crystal	case	method	remark	desorption energy of the etch product [eV]
ZnF2(110) with one added ZnF2 unit	reaction Zn(Me2amd)* + F* → ZnF(Me2amd)(g) (Me2amd = N,N'-dimethylacetamidinate) at the added Zn atom (originally bonded to 5 F), 1.65 nm² cell	RPBE//r²SCAN+rVV10	not checked against measurements	0.11
non-crystalline ZrF₄	reaction ZrBr2* + 2 F* → Zr vacancy + ZrF2Br2(g) at a top Zr atom (originally bonded to 6 F), surface unit cell of 1.39 nm²	r²SCAN+rVV10	not checked against measurements; one site of one small amorphous model	2.42
LaCl₃(101̄0) surface	reaction La(OCH3)* + 2 Cl* → La vacancy + LaCl2(OCH3)(g) at a top La atom (originally bonded to 8 Cl), surface unit cell of 1.96 nm²	ωB97M-V//r²SCAN+rVV10	not checked against measurements	5.35
YF₃ (010) with one YF₃ unit added	reaction Y(acac)* + 2 F* → YF2(acac)(g) at the added Y atom (originally bonded to 6 F), surface unit cell of 1.66 nm²	RPBE//r²SCAN+rVV10	not checked against measurements	1.27
CuCl(110) surface	reaction Cu(HCOO)* → Cu vacancy + Cu(HCOO)(g) at a top Cu atom (originally bonded to 3 Cl), surface unit cell of 1.60 nm²	ωB97M-V//r²SCAN+rVV10	not checked against measurements; the whole slab distorted, so it may not be the real surface	2.39
5-coordinate surface site on α-AlF₃(011̄2)	reaction Al(NMe3)* + 3 F* → Al vacancy + AlF3(NMe3)(g) at a top Al atom (originally bonded to 5 F), surface unit cell of 1.92 nm²	r²SCAN+rVV10	not checked against measurements	5.47
α-PdCl₂ (110)	reaction Pd(NMe3)* + 2 Cl* → Pd vacancy + PdCl2(NMe3)(g) at a top Pd atom (originally bonded to 4 Cl), surface unit cell of 1.55 nm²	rev-vdW-DF2//r²SCAN+rVV10	not checked against measurements; a state may be metastable	3.37
β-ZrF₄ (100) surface	reaction Zr(tfac)3* + F* → Zr vacancy + ZrF(tfac)3(g) (tfac = trifluoroacetylacetonate) at a top Zr atom (originally bonded to 6 F), surface unit cell of 1.54 nm²	HSE06-D3(BJ)//r²SCAN+rVV10	not checked against measurements; a state may be metastable; crowded by its periodic images	3.43
anatase TiO₂(101) fluorinated to 10.3 F per nm²	reaction Ti(HCOO)* + 3 F* → Ti vacancy + TiF3(HCOO)(g) at a top Ti atom (originally bonded to 4 O and 2 F), surface unit cell of 1.16 nm²	RPBE//r²SCAN+rVV10	not checked against measurements	0.91
SnF4(001)	reaction Sn(CF3COO)* + 3 F* → Sn vacancy + SnF3(CF3COO)(g) at a top Sn atom (originally bonded to 6 F), 1.65 nm² cell	HSE06-D3(BJ)//r²SCAN+rVV10	not checked against measurements	3.88
GaF₃ (011̄2) with one GaF₃ unit added	reaction Ga(OCH3)* + 2 F* → GaF2(OCH3)(g) at the added Ga atom (originally bonded to 6 F), surface unit cell of 2.01 nm²	RPBE//r²SCAN+rVV10	not checked against measurements; a state may be metastable	1.25
SrF₂(111) surface	reaction Sr(py)2* + 2 F* → Sr vacancy + SrF2(py)2(g) (py = pyridine) at a top Sr atom (originally bonded to 7 F), surface unit cell of 1.29 nm²	ωB97M-V//r²SCAN+rVV10	not checked against measurements; a state may be metastable; crowded by its periodic images	6.02
CdF2(111)	reaction CdH* + F* → Cd vacancy + CdHF(g) at a top Cd atom (originally bonded to 7 F), 1.50 nm² cell	rev-vdW-DF2//r²SCAN+rVV10	not checked against measurements; a state may be metastable	2.47
MnCl₂(101̄4) surface	reaction Mn(C2H5)2* → Mn vacancy + Mn(C2H5)2(g) at a top Mn atom (originally bonded to 5 Cl), surface unit cell of 1.58 nm²	HSE06-D3(BJ)//r²SCAN+rVV10	not checked against measurements; a state may be metastable	2.24
fluorinated alpha-Al₂O₃(0001), 15.3 F/nm²	reaction Al(NH2)3* → Al vacancy + Al(NH2)3(g) at a top Al atom (originally bonded to 3 O and 3 F), surface unit cell of 1.37 nm²	ωB97M-V//r²SCAN+rVV10	not checked against measurements	5.04
F-terminated m-HfO₂(1̄11) (18.3 F nm⁻²)	reaction Hf(OCH3)4* → Hf vacancy + Hf(OCH3)4(g) at a top Hf atom (originally bonded to 6 F; already out on the surface, 6.3 Å from its lattice site), rebuilt surface, 1.31 nm² simulation cell	HSE06-D3(BJ)//r²SCAN+rVV10	not checked against measurements; includes a rearrangement of the surface; the surface has many rebuilt forms, and lower ones may exist; the surface is metastable, as it has a lower form	3.60
LaF₃(0001) surface	reaction La(tfac)3* → La vacancy + La(tfac)3(g) (tfac = trifluoroacetylacetonate) at a top La atom (originally bonded to 9 F), surface unit cell of 1.33 nm²	ωB97M-V//r²SCAN+rVV10	not checked against measurements; a state may be metastable	5.45
amorphous HfOF2	reaction Hf(NMe2)* + 3 F* → Hf vacancy + HfF3(NMe2)(g) at a top Hf atom (originally bonded to 6 F), 1.39 nm² cell	r²SCAN+rVV10	not checked against measurements; one site of one small amorphous model	3.29
(110) surface of iron with one adatom	reaction FeCl2(PMe3)* → FeCl2(PMe3)(g) at the added Fe atom (originally bonded to 4 Fe), surface unit cell of 1.44 nm²	rev-vdW-DF2//r²SCAN+rVV10	not checked against measurements; a ligand lies nearer to the terrace than to the adatom; a state may be metastable	3.89
bare hexagonal La2O3(0001)	reaction LaCl3(NH3)* + 3 H* (on O) → La vacancy holding 3 H + LaCl3(NH3)(g) at a top La atom (originally bonded to 6 O), 1.20 nm² cell	HSE06-D3(BJ)//r²SCAN+rVV10	not checked against measurements; a state may be metastable; the last uptake includes an O atom's return to its site	5.13
β-PbF2(111)	reaction Pb(CH3)2* → Pb vacancy + Pb(CH3)2(g) at a top Pb atom (originally bonded to 7 F), 1.35 nm² cell	RPBE//r²SCAN+rVV10	not checked against measurements; may include a rearrangement of the surface; the vacancy's form may be peculiar to r2SCAN+rVV10	1.41